Computed values

Co₃ScB₂ in P6/mmm, +3% uniaxial strain along [11-20], other dimensions held; DFT-HSE06; lowest Γ-point phonon frequency excluding acoustic modes (imaginary reported as negative): 140.0 1/cm
Li₄K₂PSb in Pmm2; HISS; bulk modulus: 21 GPa
Ta2CrIr in P4/mmm, -1.2% biaxial strain in the (001) plane; r2SCAN-L; atomic volume: 15.4 Å^3/atom
PbW₆Ge₂P₃ in Cmm2; r2SCAN+rVV10; density of states within about 0.4 eV of the Fermi energy: 0.426 states/eV per atom; mixing energy relative to W₂GeP and W₂PbP in the P4mm structure: 84.22 meV per atom
Sc3In2GaN6 in P3m1; DFT-PBEsol (remark: without LO-TO splitting); maximum zone-center phonon frequency (no LO-TO splitting): 663 1/cm
w-BN in P63mc, +3.38% shear strain between [1-100] and [11-20]; DFT-HSE06; calculated band gap: 6.38 eV [experiment: unstrained BN (hexagonal, P63/mmc): band gap = 6.4 eV (approximate)]
VW₂NbC₄ in Cmm2; DFT-PBEsol; density of states within about 0.2 eV of the Fermi energy: 0.684 states/eV per atom; G_VRH: 194.5 GPa; Young's modulus E in the Hill approximation: 490.3 GPa; Poisson's ratio from the Hill-averaged bulk and shear moduli: 0.261; longitudinal wave speed cL in a polycrystal: 7.287 km s⁻¹; polycrystalline shear wave velocity: 4.146 km s⁻¹
Ta₂VB₂ in P4/mbm, on the lattice of VMo2B2; DFT-HSE06; calculated band gap: 0.00 eV
Al₃FeMn₂ in P4/mmm, +4.5% shear strain between [001] and [110]; PBEsol+DMFT; largest local d moment surviving at long times in the paramagnet: 2.140 μ_B; maximum instantaneous local moment of a d shell: 2.672 μ_B
Ti₃S₂Se₄ in P3m1; r2SCAN+D3(BJ); atomic volume: 20.9 Å^3/atom
CdMgSe₂ in P4̄m2, -1.2% biaxial strain in the (001) plane; DFT-r2SCAN; lattice parameter a: 4.227 Å; c-axis length: 6.110 Å; D_calc: 4.481 g/cm3; mean nearest-neighbor separation: 2.587 Å; minimum first-shell coordination distance d_min of Se: 2.566 Å; maximum distance from Se to its first-shell neighbors: 2.651 Å
ScAg₂F₅ in Immm, at 6 GPa; DFT-PBEsol; atomic volume: 13.1 Å^3/atom
La2PtCu in Amm2; DFT-HSE06; calculated band gap: 0.00 eV
KNiF2Cl2 in P4/mmm, on the lattice of KTiF2Cl2; DFT-PBEsol; density of states within about 0.2 eV of the Fermi energy: 0.536 states/eV per atom
ZrSSe in P21/m; r2SCAN+rVV10 (remark: without LO-TO splitting); maximum zone-center phonon frequency (no LO-TO splitting): 316 1/cm
Ag₂LaSrAs₂ in P3̄m1; PET-MAD-S 1.6 (machine-learned potential) (remark: without LO-TO splitting); maximum zone-center phonon frequency (no LO-TO splitting): 172 1/cm